DFT results

Task: estimate the HSE06 ΔSCF on r²SCAN+rVV10 geometries result for an O atom (bonded to N and Si of the surface) of reacted atomic O (turned into H2NO (with NH2 from the slab, on Si)) on α-cristobalite SiO2(101) with 4.9 NH2 per nm² (coverage 0.61 per nm²) (remark: its lab check passed, but had no case like this; one of several forms of this termination; the surface is metastable, as it has a lower form; other products may be lower).
Answer: O 1s BE (vs. E$_{vac}$ of the adsorbate-free surface, one-point calibration to experiment) 537.14 eV and O 1s core-level shift with respect to the substrate line 0.84 eV

Q: What does HSE06 ΔSCF on r²SCAN+rVV10 geometries give for a surface O atom (bonded to H and 2 Hf, and to Zr of the adsorbate; level with the adsorbate-free surface's top heavy atom) beside the adsorbed product of the step O-H* + ZrCp(NMe2)3 → O-Zr(C5H5)(NMe2)2* + HNMe2 on (001)-oriented monoclinic HfO$_{2}$ after surface hydroxylation (7.6 × 10¹⁴ OH/cm² in bridging sites) (surface coverage 0.95 nm⁻²) (remark: its lab check passed, but had no case like this; the product may have lower forms)?
A: The O 1s BE (vs. E$_{vac}$ of the adsorbate-free surface, one-point calibration to experiment) is 537.27 eV and the O 1s core-level shift with respect to the substrate line is 1.96 eV.

Task: estimate the HSE06 ΔSCF on r²SCAN+rVV10 geometries result for an O atom (in C4H10O2Sb; bonded to C and Sb; one of 2 alike) of the adsorbed product of the step N-H* + Sb(OEt)3 → N-Sb(OEt)2* + EtOH on (0001) surface of β-Si$_{3}$N$_{4}$ with NH$_{2}$ and NH coverages of 6.0 and 6.0 nm⁻² (surface coverage 0.67 nm⁻²) (remark: its lab check passed, but had no case like this; the product may have lower forms; less sure, as electrons probably drifted into a level that the hole pulls down).
Answer: O 1s BE (vs. E$_{vac}$ of the adsorbate-free surface, one-point calibration to experiment) 535.28 eV

Task: estimate the RPBE ΔSCF on r²SCAN+rVV10 geometries result for an O atom (in C13H17HfO; bonded to C and Hf) of reacted Hf(MeCp)2Me(OMe) (split into C13H17HfO (on O) and CH3 (on Ru)) on O(2×2)/Ru(0001) surface with hcp-site O at 1/4 ML coverage (surface coverage 0.57 nm⁻²) (remark: its lab check passed, but had no case like this; other products may be lower).
Answer: BE(O 1s) relative to the Fermi edge with single-line experimental calibration 530.94 eV

Task: estimate the PBEsol ΔSCF on r²SCAN+rVV10 geometries result for a surface O atom (bonded to Al, and to W of the adsorbate; 0.8 Å above the adsorbate-free surface's top heavy atom) beside intact adsorbed WOCl4 on bare (0001) surface of α-Al$_{2}$O$_{3}$ (surface coverage 0.73 nm⁻²) (remark: its lab check passed, but had no case like this; partly dissociated, with a bond stretched by over 18%; at best metastable, as a reacted form is lower; a bond of the surface opens; less sure, as electrons probably drifted into a level that the hole pulls down).
Answer: O 1s BE (vs. E$_{vac}$ of the adsorbate-free surface, one-point calibration to experiment) 537.03 eV and O 1s core-level shift with respect to the substrate line 1.57 eV

Q: What does HSE06 ΔSCF on r²SCAN+rVV10 geometries give for a surface O atom (bonded to H and 2 Zn; 0.2 Å above the adsorbate-free surface's top heavy atom) beside the adsorbed product of the step O-GaMe2* + H2O → O-GaMe(OH)* + CH4 (earlier: GaMe3 binds at O-H and loses Me as CH4) on hydroxylated wurtzite ZnO(0001) (5.6 bridging OH/nm²) (surface coverage 0.92 nm⁻²) (remark: its lab check passed, but had no case like this; the slab has an unscreened polarization field; the slab's own field lowers the top's lines by roughly 0.2 eV against the substrate's; the product may have lower forms)?
A: The O 1s BE (vs. E$_{vac}$ of the adsorbate-free surface, one-point calibration to experiment) is 534.45 eV and the O 1s core-level shift with respect to the substrate line is 1.34 eV.

Q: What does HSE06 ΔSCF on r²SCAN+rVV10 geometries give for a surface O atom (bonded to 3 Zr, and to Zr of the adsorbate; 1.0 Å below the adsorbate-free surface's top heavy atom) beside the adsorbed product of the step O-Zr(C5H5)(NMe2)2* → O-ZrH(C5H5)(NMe2)* + MeN=CH2 (earlier: ZrCp(NMe2)3 binds at O-H and loses NMe2 as HNMe2) on ($\bar{1}$11)-oriented monoclinic ZrO$_{2}$ after surface hydroxylation (4.5 × 10¹⁴ OH/cm² in bridging sites) (surface coverage 0.75 nm⁻²) (remark: its lab check passed, but had no case like this; the product may have lower forms)?
A: The O 1s BE (vs. E$_{vac}$ of the adsorbate-free surface, one-point calibration to experiment) is 534.66 eV and the O 1s core-level shift with respect to the substrate line is 0.02 eV.

Task: estimate the HSE06 ΔSCF on r²SCAN+rVV10 geometries result for a surface O atom (bonded to 2 Sn, and to Ga of the adsorbate; 0.7 Å below the adsorbate-free surface's top heavy atom) beside the adsorbed product of the step O-GaMe2* + H2O → O-GaMe(OH)* + CH4 (earlier: GaMe3 binds at O-H and loses Me as CH4) on hydroxylated rutile SnO$_{2}$(110) slab, 4.7 terminal OH and 4.7 μ-OH per nm² (surface coverage 0.78 nm⁻²) (remark: its lab check passed, but had no case like this; the product may have lower forms).
Answer: O 1s BE (vs. E$_{vac}$ of the adsorbate-free surface, one-point calibration to experiment) 536.21 eV and O 1s core-level shift with respect to the substrate line 0.18 eV

Task: estimate the PBEsol ΔSCF on r²SCAN+rVV10 geometries result for a surface O atom (bonded to H and 2 La, and to Zr of the adsorbate; donating an H bond to O; 0.1 Å below the adsorbate-free surface's top heavy atom) beside the adsorbed product of the step O-H* + O-Zr(C5H5)(NMe2)2* → (O)2Zr(C5H5)(NMe2)* + HNMe2 (earlier: ZrCp(NMe2)3 binds at O-H and loses NMe2 as HNMe2) on hydroxylated hexagonal La$_{2}$O$_{3}$(0001) surface at a coverage of 10.0 OH nm⁻² (surface coverage 0.83 nm⁻²) (remark: its lab check passed, but had no case like this; one of several forms of this termination; the surface is metastable, as it has a lower form; the product may have lower forms; a little less sure, as it converged slowly).
Answer: O 1s BE (vs. E$_{vac}$ of the adsorbate-free surface, one-point calibration to experiment) 534.64 eV

Task: estimate the r²SCAN ΔSCF on r²SCAN+rVV10 geometries result for an O atom (in CO; bonded to C) of reacted Mo(CO)6 (split into C5MoO5 (on Ge and Si) and CO (on Si)) on uncovered (100) face of Si$_{0.5}$Ge$_{0.5}$, reconstructed into asymmetric dimers with primitive (2×2) periodicity (surface coverage 0.82 nm⁻²) (remark: its lab check passed, but had no case like this; one random arrangement of the alloy; other products may be lower; less sure, as electrons probably drifted into a level that the hole pulls down).
Answer: O 1s BE (vs. E$_{vac}$ of the adsorbate-free surface, one-point calibration to experiment) 538.31 eV

Q: What does PBEsol ΔSCF on r²SCAN+rVV10 geometries give for a surface O atom (bonded to 3 In, and to Xe of the adsorbate; 0.1 Å above the adsorbate-free surface's top heavy atom) beside reacted XeF2 (split into FXe (on O) and F (on In)) on In$_{2}$O$_{3}$(111) (bixbyite, clean surface) (surface coverage 0.56 nm⁻²) (remark: its lab check passed, but had no case like this; other products may be lower)?
A: The O 1s BE (vs. E$_{vac}$ of the adsorbate-free surface, one-point calibration to experiment) is 536.07 eV and the O 1s core-level shift with respect to the substrate line is 0.96 eV.

Q: What does r²SCAN ΔSCF on r²SCAN+rVV10 geometries give for a surface O atom (bonded to Ge, and to Ta of the adsorbate; level with the adsorbate-free surface's top heavy atom) beside the adsorbed product of the step O-H* + Ta(NMe2)5 → O-Ta(NMe2)4* + HNMe2 on Ge(100)-(2×1) with every dimer capped by one OH and one H, the OH groups aligned on one side of the row (surface coverage 0.78 nm⁻²) (remark: its lab check passed, but had no case like this; the product may have lower forms)?
A: The O 1s BE (vs. E$_{vac}$ of the adsorbate-free surface, one-point calibration to experiment) is 534.38 eV.

Task: estimate the r²SCAN ΔSCF result for an O atom (bonded to 1 W at 2.03 Å and 2 Zr at 2.12 to 2.15 Å; 3.1 Å from the defect's centre; 2.2 Å into the orthorhombic Hf0.5Zr0.5O2 from the electrode's outer plane that the polarization points towards) at N on O's site (in the electrode's outer plane that the polarization points towards) in a stack of W(001)/orthorhombic Hf$_{0.5}$Zr$_{0.5}$O$_{2}$/W(001) stack with 6.0 extra O atoms per nm² (remark: atoms' shifts narrowly missed their lab check; one small model of the interface; the stack has a lower, rebuilt form; includes a wider rearrangement of the stack; atoms move off their sites; the oxide's binding energies are probably too high).
Answer: O 1s XPS peak position in binding energy (E$_{F}$ = 0, calibrated to one measured peak) 530.67 eV

Q: What does RPBE ΔSCF on r²SCAN+rVV10 geometries give for an O atom (in C3CoNO4; bonded to C and Co) of reacted Co(CO)3(NO) (split into C2CoNO3 (on Ir) and CO (on Ir and O)) on Ir(111) slab with a p(2×2) array of O adatoms in threefold fcc positions (¼ monolayer) (surface coverage 0.98 nm⁻²) (remark: its lab check passed, but had no case like this; other products may be lower)?
A: The BE(O 1s) relative to the Fermi edge with single-line experimental calibration is 530.79 eV.

Q: What does r²SCAN ΔSCF on r²SCAN+rVV10 geometries give for an O atom (bonded to C and Si of the surface) of adsorbed atomic O on 4H-SiC(000$\bar{1}$) with a full monolayer of hydrogen atop the surface carbon atoms (surface coverage 1.02 nm⁻²) (remark: at best metastable, as a reacted form is lower; a bond of the surface opens)?
A: The O 1s BE (vs. E$_{vac}$ of the adsorbate-free surface, one-point calibration to experiment) is 534.64 eV.

Task: estimate the PBEsol ΔSCF on r²SCAN+rVV10 geometries result for a surface O atom (bonded to H and Ta, and to Al of the adsorbate; 2.3 Å below the adsorbate-free surface's top heavy atom) beside the adsorbed product of the step O-H* + O-AlMe2* → (O)2AlMe* + CH4 (earlier: AlMe3 monomer binds at O-H and loses Me as CH4) on amorphous Ta2O5 with 4.7 OH per nm² (coverage 0.79 per nm²) (remark: its lab check passed, but had no case like this; one small patch, and a learned potential made the glass; the surface is metastable, as it has a lower form; the product may have lower forms).
Answer: O 1s BE (vs. E$_{vac}$ of the adsorbate-free surface, one-point calibration to experiment) 537.08 eV and O 1s core-level shift with respect to the substrate line 1.74 eV